Computed values

## Sr2ScPt4Si3 (P-4m2, No. 115)
DFT-r2SCAN results
plasma frequency ωp: 3.68 eV
rms Fermi velocity ⟨v_F²⟩^(1/2): 5.04 ×10⁵ m/s
ρ0 × λ: 18.9 ×10⁻¹⁶ Ω m²
plasma frequency along the direction where it is lowest: 2.39 eV
plasma frequency along the direction where it is highest: 4.18 eV
resistivity–mean free path product along the best axis: 14.8 ×10⁻¹⁶ Ω m²

## CaAu11Ge (C2/m)
DFT-r2SCAN results
plasma frequency ωp: 4.83 eV
rms Fermi velocity ⟨v_F²⟩^(1/2): 7.60 ×10⁵ m/s
ρ0 × λ: 17.0 ×10⁻¹⁶ Ω m²
plasma frequency along the direction where it is lowest: 4.58 eV
plasma frequency along the direction where it is highest: 5.20 eV
resistivity–mean free path product along the best axis: 15.4 ×10⁻¹⁶ Ω m²

## BaPt2Ga (R-3m, No. 166)
DFT-r2SCAN results
plasma frequency ωp: 4.76 eV
rms Fermi velocity ⟨v_F²⟩^(1/2): 6.86 ×10⁵ m/s
ρ0 × λ: 16.4 ×10⁻¹⁶ Ω m²
plasma frequency along the direction where it is lowest: 2.26 eV
plasma frequency along the direction where it is highest: 5.61 eV
resistivity–mean free path product along the best axis: 12.3 ×10⁻¹⁶ Ω m²

## Zr2V3Mo (R-3m, No. 166)
DFT-r2SCAN results
plasma frequency ωp: 3.71 eV
rms Fermi velocity ⟨v_F²⟩^(1/2): 2.70 ×10⁵ m/s
ρ0 × λ: 10.2 ×10⁻¹⁶ Ω m²
plasma frequency along the direction where it is lowest: 3.57 eV
plasma frequency along the direction where it is highest: 3.96 eV
resistivity–mean free path product along the best axis: 8.59 ×10⁻¹⁶ Ω m²

## Y3P2Se (I4/mmm)
DFT-r2SCAN results
plasma frequency ωp: 4.31 eV
rms Fermi velocity ⟨v_F²⟩^(1/2): 8.17 ×10⁵ m/s
ρ0 × λ: 22.0 ×10⁻¹⁶ Ω m²
plasma frequency along the direction where it is lowest: 4.14 eV
plasma frequency along the direction where it is highest: 4.39 eV
resistivity–mean free path product along the best axis: 20.8 ×10⁻¹⁶ Ω m²

## ScNi4Sn6 (I-42m, No. 121)
DFT-r2SCAN results
plasma frequency ωp: 3.68 eV
rms Fermi velocity ⟨v_F²⟩^(1/2): 4.57 ×10⁵ m/s
ρ0 × λ: 17.8 ×10⁻¹⁶ Ω m²
plasma frequency along the direction where it is lowest: 2.79 eV
plasma frequency along the direction where it is highest: 4.06 eV
resistivity–mean free path product along the best axis: 14.7 ×10⁻¹⁶ Ω m²

## PdAl4Ge (I4_1/amd, No. 141)
DFT-r2SCAN results
plasma frequency ωp: 3.92 eV
rms Fermi velocity ⟨v_F²⟩^(1/2): 6.97 ×10⁵ m/s
ρ0 × λ: 23.9 ×10⁻¹⁶ Ω m²
plasma frequency along the direction where it is lowest: 3.86 eV
plasma frequency along the direction where it is highest: 3.96 eV
resistivity–mean free path product along the best axis: 23.3 ×10⁻¹⁶ Ω m²

## Y3Ni7Si2 (R-3m, No. 166)
DFT-r2SCAN results
plasma frequency ωp: 3.24 eV
rms Fermi velocity ⟨v_F²⟩^(1/2): 2.80 ×10⁵ m/s
ρ0 × λ: 14.8 ×10⁻¹⁶ Ω m²
plasma frequency along the direction where it is lowest: 2.90 eV
plasma frequency along the direction where it is highest: 3.81 eV
resistivity–mean free path product along the best axis: 10.8 ×10⁻¹⁶ Ω m²